rock salt germanium carbide (space group Fm-3m) | r2SCAN meta-GGA (remark: doubtful: it includes the strain energy of another functional's geometry) | E_form: 1.23 eV per atom
tetragonal PbTiO3 (space group P4mm), H substituting for O (next to 1 Ti), 16.7% H | revTPSS (remark: doubtful: the moment doesn't fit the electron count, so bands are partly filled on this k-mesh) | theoretical largest eigenvalue gap in the neighborhood of the Fermi level: 1.265 eV | theoretical E_LUMO − E_HOMO: 0.000 eV
Cd1 Mg1 O3 Zn1 (space group P3m1), Cu_Mg, -1% biaxial strain in the (0001) plane, 1/4 doping | HSE06 hybrid DFT | total spin magnetic moment of the cell: 1.007 μ_B | maximum atom-resolved spin moment: 0.593 μ_B
Cs2AgBiI5Br (space group I4mm) | DFT (PBEsol) | E_form: -1.07 eV per atom
Pd3 Ru1 (space group Pm-3m) | DFT (PBEsol) | cell volume per atom: 14.3 Å3/atom
Ni1 Pt1 Si2 (space group Pmc2₁), (010) facet, t_film = 11.6 Å | DFT (PBE) | electron work function: 4.68 eV
As2 Ga3 In1 N2 (space group Pm) | RPBE (remark: doubtful: it includes the strain energy of another functional's geometry) | alloy formation enthalpy from the Pmc21 parent compounds In₂NAs and Ga₂NAs: 45.78 meV atom⁻¹
aluminum monophosphide (space group I-4m2), neutral Va_P, in-plane strain: -2% biaxial, plane: (001), cell size: 32 atoms, μ_Al at the Al-rich limit | MACE-MPA-0 (machine-learned potential) | formation energy E_f: 1.96 eV